When a Ta5Ag(130) slab in Cmmm is calculated with DFT-r2SCAN, the surface energy is 2.44 J/m².

We ran DFT-r2SCAN on a Sc2MoAl3(02-21) slab in R-3m and found that its surface energy is 1.77 J/m².

When a Ga2TeSe(11-20) slab in R3m is calculated with DFT-r2SCAN, the surface energy is 0.51 J/m².

We ran DFT-r2SCAN on an Ag2Co2Te5Se(001) slab in Pmmn and found that its surface energy is 0.38 J/m².